First-principles data

compound & space group & functional & result \\
\hline
Ca2NiPtGa & Cm & PET-OMat-S (machine-learned potential) & volume 20.6 Å³ per atom \\
RhW4 & I4/m, No. 87 & rev-vdW-DF2 & formation energy 0.14 eV per atom \\